Computed values

α-quartz germanium dioxide (P3_121, trigonal), interstitial argon atom (Ar_{i}) by r²SCAN -> distance from the Ar atom to its nearest neighbour, O (charge 0) 2.54 Å
cubic scandium oxide, interstitial argon atom (Ar_{i}) by r²SCAN -> distance from the Ar atom to its nearest neighbour, O (charge -1) 2.38 Å